Computed values

PBEsol predicts that Mo₃Zr₂N₅ (#187) has a D_calc of 8.392 g/cm^3, a mean nearest-neighbour (NN) spacing of 2.185 Å, an a-axis lattice constant of 2.943 Å, a c-axis lattice parameter of 14.25 Å and an average distance from the Zr site to its 6 nearest neighbors of 2.291 Å.